Calculated properties

r2SCAN meta-GGA run on In5ZnRh2 in P4_2/m, no. 84, (001) face, film thickness 10.7 Å finished: E_surf = 1.2 J/m2
r2SCAN meta-GGA run on PtNiGe2 in P21/m, (010) surface, 7.2 Å film finished: E_surf = 1.4 J/m2
HSE06 hybrid DFT run on L10 IrNb, (101) face, film thickness 9.1 Å (remark: doubtful: it includes the strain energy of another functional's geometry) finished: E_surf = 2.6 J/m2
r2SCAN meta-GGA run on Zn8Pd in I4/mmm, no. 139, (100) face, film thickness 8.1 Å finished: E_surf = 1.0 J/m2
r2SCAN+SOC run on Pb2AlTi5 in I4/mcm, no. 140, (101) face, film thickness 11.6 Å (remark: doubtful: it includes the strain energy of another functional's geometry) finished: E_surf = 1.6 J/m2
HSE06 hybrid DFT run on Al4GaPAs4 in Cm, no. 8, (010) face, film thickness 8.0 Å finished: E_surf = 0.8 J/m2
r2SCAN meta-GGA run on monoclinic Bi2Rh, (001) face, film thickness 9.3 Å finished: E_surf = 0.8 J/m2
LDA+U run on Li3SbNi2O6 in C2/m, no. 12, (010) face, film thickness 8.9 Å (remark: doubtful: it includes the strain energy of another functional's geometry) finished: E_surf = 1.6 J/m2
DFT (PBEsol) run on Zr7Hf2 in P-62m, no. 189, (10-10) face, film thickness 7.5 Å finished: E_surf = 1.9 J/m2
DFT (PBEsol) run on HfBaP2 in R-3m, no. 166, (11-20) face, film thickness 9.7 Å finished: E_surf = 1.0 J/m2
WC run on LaPbO2Cl in P21/m, (010) surface, 8.2 Å film (remark: doubtful: it includes the strain energy of another functional's geometry) finished: E_surf = 0.5 J/m2
r2SCAN meta-GGA run on VNa2KO4 in I-42m, no. 121, (100) face, film thickness 11.5 Å finished: E_surf = 0.5 J/m2
HSE06 hybrid DFT run on Fe4LuGe2 in P4_2/mnm, no. 136, (100) face, film thickness 7.0 Å (remark: doubtful: it includes the strain energy of another functional's geometry) finished: E_surf = 1.8 J/m2
DFT (PBEsol) run on BaMgBiF in P4/nmm, (100) surface, 7.0 Å film finished: E_surf = 0.6 J/m2
MS1 run on Al2Ga3P4Sb in Cm, no. 8, (010) face, film thickness 7.9 Å (remark: doubtful: it includes the strain energy of another functional's geometry) finished: E_surf = 0.8 J/m2
PBEsol+SOC run on Co2Si3 in P-3m1, no. 164, (0001) face, film thickness 9.3 Å (remark: doubtful: it includes the strain energy of another functional's geometry) finished: E_surf = 1.8 J/m2